When the reaction of IrCl(CO)₃ with SiHCl₃ to form Ir(SiCl₃)(CO)₃ and HCl in the gas phase is calculated with ωB97X-D3(BJ), the length of the reacting Ir–Cl bond in the first reactant is 2.33 Å, the MBO(Ir–Cl) for the reacting bond in the first reactant is 0.75, the q_Hirshfeld(Ir) in the first reactant is 0.00 e, the r(H-Si) for the reacting bond of reactant 2 is 1.47 Å and the Mayer bond order of the second reactant's reacting hydrogen–silicon bond is 0.94. We ran ωB97X-D3(BJ) on an intermediate in the gas-phase ligand-exchange reaction IrCl(CO)₃ + SiH₂Cl₂ → IrH(CO)₃ + SiHCl₃ (singlet, Ir–Cl not yet broken, Ir–H already formed, no other reacting bond present) and found that its r_Ir–Cl (bond cleaved in the reaction) is 2.37 Å, its Mayer bond index of the Ir-Cl bond that the reaction cleaves is 0.69, its r_Si–H (bond cleaved in the reaction) is 2.67 Å, its Mayer bond index of the Si-H bond that the reaction cleaves is 0.09, its Ir–H distance (bond formed in the reaction) is 1.60 Å and its iridium-hydrogen bond order from Mayer analysis for the bond that the reaction forms is 0.77.